When gaseous Ga(MeCp)Me2⁺ (doublet, cation of: dimethyl(methylcyclopentadienyl)gallium) is calculated with ωB97X-D3(BJ), the length of the shortest bond between central Ga and ligand C is 1.934 Å, the longest Ga–C distance from the central atom to a ligand is 3.523 Å, the bond angle ∠(C–Ga–C) is 142 degrees, the smallest C-Ga-MeCp angle is 90 degrees and the largest C-Ga-MeCp angle is 127 degrees.

We ran PBE0-D3(BJ) on gaseous GaMe2Et and found that its shortest Ga-C bond length (center to ligand) is 1.966 Å, its r_max(Ga–C), central atom to ligand is 1.971 Å, its partial charge on the central Ga from IAO population analysis is 0.93 e and its Bader partial charge on the Ga centre is 1.31 e.

When gaseous Ga(allyl)2⁻ (singlet, anion of: bis(allyl)gallium) is calculated with ωB97X-D3(BJ), the length of the shortest bond between central Ga and ligand C is 2.163 Å, the longest Ga–C distance from the central atom to a ligand is 3.475 Å and the allyl-Ga-allyl angle is 97 degrees.

We ran ωB97X-D3(BJ) on gaseous GaMe2(tBu) (name: (tert-butyl)dimethylgallium) and found that its length of the shortest bond between central Ga and ligand C is 1.973 Å, its longest Ga–C distance from the central atom to a ligand is 1.990 Å, its smallest angle subtended at gallium by two bonded carbon atoms is 118 degrees and its max. bond angle C-Ga-C is 121 degrees.

We ran PBE0-D3(BJ) on gaseous GaMe2(CH2SiMe3) and found that its shortest Ga-C bond length (center to ligand) is 1.959 Å, its r_max(Ga–C), central atom to ligand is 1.964 Å, its partial charge on the central Ga from IAO population analysis is 0.92 e and its Bader partial charge on the Ga centre is 1.32 e.

We ran ωB97X-D3(BJ) on gaseous Ga(C5Me5)Me⁻ (singlet, rearranged, anion of: methyl(pentamethylcyclopentadienyl)gallium) and found that its minimum internuclear distance r_min(Ga–C) is 2.114 Å.

We ran ωB97X-D3(BJ) on gaseous GaMe2(nBu)⁺ (doublet, cation of: butyldimethylgallium) and found that its length of the shortest bond between central Ga and ligand C is 1.932 Å, its longest Ga–C distance from the central atom to a ligand is 2.310 Å, its smallest angle subtended at gallium by two bonded carbon atoms is 103 degrees and its max. bond angle C-Ga-C is 150 degrees.

When gaseous GaMe2(O2CH)⁻ (doublet, rearranged, anion of: (formato)dimethylgallium) is calculated with ωB97X-D3(BJ), the minimum internuclear distance r_min(Ga–C) is 2.014 Å and the minimum internuclear distance r_min(Ga–O) is 1.973 Å.

When gaseous GaMe(iBu)⁺ (singlet, cation of: isobutyl(methyl)gallium) is calculated with ωB97X-D3(BJ), the length of the shortest bond between central Ga and ligand C is 1.911 Å, the longest Ga–C distance from the central atom to a ligand is 1.927 Å and the bond angle ∠(C–Ga–C) is 179 degrees.

When gaseous GaMe2(CH2tBu)⁻ (doublet, anion of: dimethyl(neopentyl)gallium) is calculated with ωB97X-D3(BJ) (remark: the ion is at best metastable), the length of the shortest bond between central Ga and ligand C is 2.038 Å, the longest Ga–C distance from the central atom to a ligand is 2.052 Å, the smallest angle subtended at gallium by two bonded carbon atoms is 107 degrees and the max. bond angle C-Ga-C is 110 degrees.

We ran PBE0-D3(BJ) on gaseous [GaMe3]2 and found that its shortest Ga-C bond length (center to ligand) is 1.959 Å, its r_max(Ga–C), central atom to ligand is 2.203 Å, its partial charge on the central Ga from IAO population analysis is 0.83 e, its Bader partial charge on the Ga centre is 1.33 e and its r(M···M) between the two central atoms is 2.559 Å.

When gaseous GaMe2(OAc)⁻ (doublet, rearranged, anion of: (acetato)dimethylgallium) is calculated with ωB97X-D3(BJ) (remark: the ion is at best metastable), the minimum internuclear distance r_min(Ga–C) is 2.014 Å and the minimum internuclear distance r_min(Ga–O) is 1.960 Å.

When gaseous Ga(C5Me5)Me⁺ (singlet, cation of: methyl(pentamethylcyclopentadienyl)gallium) is calculated with ωB97X-D3(BJ), the length of the shortest bond between central Ga and ligand C is 1.925 Å, the longest Ga–C distance from the central atom to a ligand is 2.150 Å and the C-Ga-C5Me5 angle is 180 degrees.

When gaseous GaMe(nPr) (name: methyl(propyl)gallium) is calculated with ωB97X-D3(BJ), the length of the shortest bond between central Ga and ligand C is 1.995 Å, the longest Ga–C distance from the central atom to a ligand is 2.003 Å and the bond angle ∠(C–Ga–C) is 117 degrees.

When gaseous GaMe(vinyl) (name: methyl(vinyl)gallium) is calculated with ωB97X-D3(BJ), the length of the shortest bond between central Ga and ligand C is 1.981 Å, the longest Ga–C distance from the central atom to a ligand is 1.994 Å and the bond angle ∠(C–Ga–C) is 116 degrees.